{"compound": "Rh substituting for one Al atom at a depth of 2.1 Å in Al/Ni-terminated NiAl(110)", "method": "rev-vdW-DF2", "vertical offset of Rh above the highest atoms of the clean substrate [Å]": -2.13, "Rh displacement from the ideal lattice site [Å]": 0.01, "shortest Rh–Ni distance [Å]": 2.52, "shortest Rh–Al distance [Å]": 2.76, "partial charge on Rh from Bader analysis [e]": -0.82, "maximum relaxation distance of any host atom [Å]": 0.16}